Within GGA-PBEsol, a tellurium-on-tantalum substitution in Ba<sub>2</sub>LaTaO<sub>6</sub> (R-3) (1-in-4 replacement) is found to have a substitution energy of 7.13 eV.